Simulation summary

| formula | symmetry | case | method | remark | formation energy [eV] |
|---|---|---|---|---|---|
| CdHg3Te4 | P-4m2 | neutral Te vacancy (next to 4 Hg), 32-atom cell, from the pure elements | r2SCAN+D4 | - | 1.9 |
| Mo$_{2}$SSe$_{3}$ | Pmm2 | neutral Se vacancy (site 3 of 3), 48-atom cell, chemical potentials of the pure elements | r2SCAN+rVV10 | - | 2.9 |
| Mg$_{2}$VRh$_{5}$B$_{2}$ | P4/mbm | neutral Rh antisite on the vanadium site, 40-atom cell, chemical potentials of the pure elements | r2SCAN+D3(BJ)-ATM | doubtful: it includes the strain energy of another functional's geometry | 1.2 |
| In$_{3}$N$_{2}$As | Cm | neutral In vacancy (site 4 of 6), 36-atom cell, chemical potentials of the pure elements | r2SCAN+D4 | doubtful: it includes the strain energy of another functional's geometry | 5.2 |
| W$_{2}$CrSe$_{4}$Te$_{2}$ | P3m1 | neutral Te antisite on the W site (site 2 of 2), 36-atom cell, chemical potentials of the pure elements | mBEEF | doubtful: it includes the strain energy of another functional's geometry | 4.1 |
| GdTlS$_{2}$ | R$\bar{3}$m | neutral Tl self-interstitial, 28-atom cell, chemical potentials of the pure elements | PBEsol | - | 2.1 |
| Sc$_{3}$Te$_{4}$ | Pbam | neutral Te vacancy (4-fold site), 28-atom supercell, Sc-rich conditions | PBEsol | - | 1.4 |
| Ni$_{3}$GeSe$_{4}$ | I$\bar{4}$2m | neutral Ni vacancy (site 2 of 2), 32-atom cell, chemical potentials of the pure elements | HSE06 | doubtful: it includes the strain energy of another functional's geometry | 0.5 |
| LaHf2Pd9 | P4/mmm | neutral Pd vacancy (site 3 of 4), 24-atom cell, from the pure elements | HSE06 | doubtful: it includes the strain energy of another functional's geometry | 2.6 |
| Ti5Te8 | C2/m | neutral C interstitial, 26-atom cell, Te-rich | optB86b-vdW | doubtful: it includes the strain energy of another functional's geometry | 1.8 |
| Zr2Ta4C5Si | Pm | neutral C vacancy (site 4 of 5), 24-atom cell, from the pure elements | PBEsol | - | 1.7 |
| Cd$_{4}$SnSe$_{5}$ | C2/m | neutral Se vacancy (site 3 of 3), 30-atom cell, chemical potentials of the pure elements | PET-OMat-S (machine-learned potential) | - | 1.7 |
| Hf$_{4}$SSe$_{3}$Te$_{4}$ | Pm | neutral Hf vacancy (site 2 of 4), 24-atom cell, chemical potentials of the pure elements | SCAN+rVV10 | doubtful: it includes the strain energy of another functional's geometry | 4.8 |
| Rb$_{2}$Li$_{2}$ZrTe$_{4}$ | C2 | neutral Te vacancy, 36-atom cell, chemical potentials of the pure elements | mBEEF | doubtful: it includes the strain energy of another functional's geometry | 3.9 |
| TaNi | P4/mmm | neutral B interstitial, 32-atom supercell, Ni-rich conditions | PET-OMat-S (machine-learned potential) | - | 0.4 |
| CaMg$_{5}$Se$_{6}$ | C2/m | neutral Mg vacancy (site 2 of 3), 36-atom cell, chemical potentials of the pure elements | PBEsol | - | 4.4 |
| Hf$_{2}$TiVO$_{8}$ | Pmmm | neutral vanadium antisite on the Hf site (site 2 of 2), 36-atom cell, chemical potentials of the pure elements | PBEsol | - | 3.3 |
| In$_{5}$GaSb$_{6}$ | P2 | neutral Ga antisite on the In site (site 3 of 3), 24-atom cell, chemical potentials of the pure elements | PET-MAD-S 1.6 (machine-learned potential) | - | 0.1 |
| Ti2Rh9Cu | P4/mmm | neutral H interstitial, 48-atom cell, from the pure elements | optPBE-vdW | doubtful: it includes the strain energy of another functional's geometry | 0.2 |
| Sc$_{3}$ZrSn$_{2}$N$_{2}$ | P3m1 | neutral N vacancy (next to 3 Sc and 3 Zr), 32-atom cell, chemical potentials of the pure elements | HSE06 | doubtful: it includes the strain energy of another functional's geometry | 4.4 |
| SrCaSn$_{2}$Te$_{4}$ | P2/m | neutral Sn antisite on the Te site (next to 2 Ca, 3 Sn and 1 Sr), 32-atom cell, chemical potentials of the pure elements | r2SCAN | - | 2.8 |
| Mg$_{5}$GaSn | P4/mmm | neutral Ga antisite on the Sn site, 28-atom cell, chemical potentials of the pure elements | HSE06 | doubtful: it includes the strain energy of another functional's geometry | 0.2 |
| BiGaO$_{3}$ | Cm | neutral Bi vacancy, 30-atom cell, chemical potentials of the pure elements | PBEsol | - | 6.0 |
| Ca$_{2}$RhPt$_{3}$Si$_{4}$ | P$\bar{4}$m2 | neutral Ca antisite on the Pt site (4-fold site), 40-atom cell, chemical potentials of the pure elements | PBEsol | - | 3.4 |
| As2Te5 | C2/m | neutral Te interstitial, 35-atom cell, Te-rich | HSE06+D3(BJ) | doubtful: it includes the strain energy of another functional's geometry | 1.0 |
| Cs$_{2}$SeS$_{2}$ | Cmc2$_{1}$ | neutral Cs vacancy (site 1 of 2), 40-atom cell, chemical potentials of the pure elements | HSE06 | doubtful: it includes the strain energy of another functional's geometry | 2.9 |
| YRuPdSi$_{2}$ | I$\bar{4}$m2 | neutral Y antisite on the Ru site, 25-atom cell, chemical potentials of the pure elements | TM | doubtful: it includes the strain energy of another functional's geometry | 1.6 |
| Sr$_{2}$AuZn$_{4}$Sn$_{3}$ | P$\bar{4}$m2 | neutral Sn vacancy (4-fold site), 30-atom cell, chemical potentials of the pure elements | r2SCAN+SOC | doubtful: it includes the strain energy of another functional's geometry | 1.3 |
| Ta$_{3}$Ni$_{2}$ | I4/mmm | neutral Ta antisite on the Ni site, 25-atom supercell, Ta-rich conditions | r2SCAN+SOC | - | 1.2 |
| LaNi$_{6}$Si$_{4}$ | P$\bar{6}$m2 | neutral Ni vacancy (12-fold site), 33-atom cell, chemical potentials of the pure elements | optPBE-vdW | doubtful: it includes the strain energy of another functional's geometry | 1.3 |
| HfTa$_{5}$W$_{6}$ | C2/m | neutral Ta antisite on the W site (14-fold site), 24-atom cell, chemical potentials of the pure elements | r2SCAN+SOC | doubtful: it includes the strain energy of another functional's geometry | 0.2 |
| BaMg4Ge3 | P4/mmm | neutral Mg-on-Ge antisite (8-fold site), 32-atom cell, from the pure elements | LDA | doubtful: it includes the strain energy of another functional's geometry | 2.1 |